| crystal | system | method | remark | isotropic ¹³⁹La hyperfine coupling a [MHz] | axial ¹³⁹La hyperfine coupling b (A∥ = a + 2b) [MHz] |
|---|---|---|---|---|---|
| A-type La2O3 | hafnium–hafnium complex (Hf_La–Hf_La), charge -1, spin 1/2, about C1 symmetry, nucleus: La with 7 O at 2.29 to 2.66 Å, 6.62 Å from the atom with the most spin | HSE06 | this charge is never the stable one; the cell is far too small for this state; the isotropic part lacks core polarization | 22.6 | -0.43 |